Ir2BiAsS2 in P21; vdW-DF-C09; conduction-band effective mass 0.55 m0
GeMg6O8 in Fm-3m, +0.8% (001) biaxial strain; BLYP; conduction-band effective mass 0.38 m0
CaIn2SiO6 in Cc, -1.2% biaxial strain in the (001) plane; r²SCAN; conduction-band effective mass 0.37 m0
C5H4P2O3Te2 in P-1; LDA; conduction-band effective mass 1.31 m0